DFT results

[DFT-r2SCAN] Al2Ba2Si2O8Te (space group R-3, No. 148), (0001) surface: ionization energy = 5.37 eV
[r²SCAN+rVV10] ordered Ga0.5Al1.5Te3 (space group P2_1, No. 4), (0 0 1) surface: ionization energy = 5.13 eV
[DFT-r2SCAN] SnLaSrSbO7 (space group Imma, No. 74), (0 1 0) surface: ionization energy = 5.36 eV
[DFT-r2SCAN] Al2SrC2 (space group P-3m1, No. 164), (01-11) surface: ionization energy = 2.87 eV
[DFT-r2SCAN] CuY2ErO6 (space group C2/m, No. 12), (1 1 1) surface (remark: 4f levels left out): ionization energy = 5.75 eV
[r²SCAN+rVV10] In4GaAs5 (space group I-4), (120) surface: ionization energy = 5.11 eV
[DFT-r2SCAN] AuYS2 (space group R-3m, No. 166), (01-12) surface: ionization energy = 5.90 eV
[DFT-r2SCAN] Sr2Si3O8 (space group P21/c), (001) surface: ionization energy = 4.14 eV
[DFT-r2SCAN] La2Si2O7 (space group C2/m, No. 12), (3 1 -1) surface: ionization energy = 5.33 eV
[r²SCAN+U+rVV10] inverse spinel Ga2CuO4 (space group Imma, No. 74), (1 0 0) surface: ionization energy = 6.94 eV
[DFT-r2SCAN] SnZnLi2Se2S2 (space group P2_1, No. 4), (1 0 0) surface: ionization energy = 6.20 eV
[DFT-r2SCAN] MgSrB2O5 (space group P2_1/c, No. 14), (0 1 0) surface: ionization energy = 6.01 eV